DFT results

r²SCAN-D4//ωB97X-D3(BJ) run on dissociative ionization of gaseous FeI(CO)3 into Fe(CO)3 + I⁺ + 2 e⁻ by electron impact (remark: not checked against measurements; includes a large, rough spin-orbit shift; a ground state's spin is unsure) finished: 0 K thermochemical limit for the reaction = 12.82 eV
r2SCAN run on a-In–Ga–Zn–O with cation ratio In:Ga:Zn = 1:1:2, Zn atom (neighbours O at 1.95, 1.98, 2.04 and 2.10 Å; nearest metal Zn at 2.85 Å; 3.1 Å from the defect) at an O vacancy holding one H (charge 0; as H on metal; the missing O was bonded to 1 In and 2 Zn; nearest metals In at 1.6 Å, Zn at 2.2 Å, Zn at 2.4 Å, Zn at 3.1 Å and Ga at 3.4 Å) (remark: a learned potential made the glass; it may ionize in a larger cell; this form is never the stable one in HSE06) finished: s-projected atomic spin population (PAW sphere) = 0.001 electrons, p-orbital spin population in the atom's PAW sphere = 0.000 electrons, local d spin magnetization in the PAW sphere = 0.000 electrons
HSE06 + Boltzmann transport with a constant relaxation time run on Cu3Au-type TaIr3, r2SCAN structure (remark: the same calculation in r2SCAN missed its lab check on Hall coefficients for a constant mean free path) finished: 295 K ordinary Hall coeff. (low field, − for electrons, + for holes) = 3.83 ×10⁻¹⁰ m³/C
r2SCAN run on a-In–Ga–Zn–O with cation ratio In:Ga:Zn = 10:1:1, O atom (bonded to 4 In; 3.53 Å from the defect) at interstitial H (charge +1; as a hydroxyl; nearest metals In at 2.5 Å, In at 2.6 Å, In at 2.8 Å, In at 2.9 Å and In at 2.9 Å) (remark: such values missed their lab check; a learned potential made the glass; the structure isn't a minimum in HSE06; includes a lasting rearrangement of the glass; the sign means little, as η is near 1) finished: ¹⁷O quadrupolar coupling constant C_Q = 2.41 MHz, quadrupolar asymmetry parameter ηQ = 0.97